Calculated properties

lead platinum oxide (PbPtO3) (space group Cmcm) by LMBJ → hole effective mass (harmonic mean over directions) 0.936 mₑ
rhombohedral LiLa$_{2}$NbO$_{6}$ (lithium lanthanum niobium oxide) (space group R3) by GGA-PBEsol → unit cell dimension a 5.657 Å, lattice constant c 13.40 Å, mass density 6.350 g/cm3, nearest-neighbor distance averaged over all atoms 2.062 Å
cubic CoFeAs (cobalt iron arsenide) (space group F$\bar{4}$3m) by MS-B86bl → enthalpy of formation 0.06 eV per atom
GaAl4B3Sb8 (space group Cm) by DFT-LDA (remark: doubtful: it includes the strain energy of another functional's geometry) → enthalpy of formation 0.21 eV per atom
cubic perovskite LaFeO$_{3}$ by r²SCAN → mass density 6.872 g/cm3, nearest-neighbor distance averaged over all atoms 2.104 Å, unit cell dimension a 3.885 Å, mean bond length between the Fe site and its 6 nearest neighbours 1.943 Å; vs measured: LaFeO3 (orthorhombic perovskite, Pbnm, Pnma): density = 6.705 g/cm³ (powder, XRD Rietveld refinement)
hanawaltite (Hg$_{7}$O$_{3}$Cl$_{2}$), (001)-plane biaxial strain: +1% by r²SCAN (remark: without LO-TO splitting) → highest-frequency Γ mode without LO–TO splitting 555 cm-1
AgAuCu3In (space group P-3m1), P-3m1 order with 100% unlike pairs by AM05 → electronic density of states near the Fermi level (within about 0.4 eV) 0.293 states/eV per atom
tetragonal Pb$_{2}$SnTi$_{3}$O$_{9}$ (lead tin titanium oxide) (space group P4/mmm) by r²SCAN → unit cell dimension a 3.933 Å, lattice constant c 11.80 Å, mass density 7.467 g/cm3, nearest-neighbor distance averaged over all atoms 2.126 Å, minimum distance from Ti to its nearest neighbors 1.953 Å, longest center-to-vertex distance in the Ti coordination polyhedron 1.974 Å
orthorhombic ordered Hf$_{0.5}$Ti$_{0.5}$Cr$_{2}$ (space group Pmma), uniaxial [100] strain of -4.5% by HSE → calculated electronic band gap 0.00 eV
monoclinic Ca$_{2}$Hf$_{2}$ZrO$_{8}$ (calcium hafnium zirconium oxide) (space group C2/m) by HSE → calculated electronic band gap 5.59 eV
SnMgSSe, 2D slab, both in-plane lattice constants changed by +0.75% by r²SCAN (remark: doubtful) → conduction band minimum below the vacuum level 4.13 eV
Zr2SnSSe5 (space group Cm) by HSE06+D3(BJ) → calculated electronic band gap 0.59 eV